Computed values

r²SCAN run on O dangling bond (backed by one Si) with added F near the interface of SiO2 on the polar faces of 4H-SiC, 3.3 Å into the amorphous SiO2 from interface 1, the Si face, (0001), of 4H-SiC against SiO2 (remark: one site in one model; the site was built around H, so may be tight; a lower structure may be missing; the passivant doesn't stay bonded at the defect; the defect moves or rebonds away from this site; its depth differs with its charge; not checked against measurements) finished: binding energy (positive if bound) relative to interstitial F 3.2 Å into the amorphous SiO2 (Fermi level at the VBM of 4H-SiC) = 3.09 eV, binding energy (positive if bound) relative to interstitial F 3.2 Å into the amorphous SiO2 (Fermi level at mid-gap of 4H-SiC) = 2.38 eV, binding energy (positive if bound) relative to interstitial F 3.2 Å into the amorphous SiO2 (Fermi level at the CBM of 4H-SiC) = 1.15 eV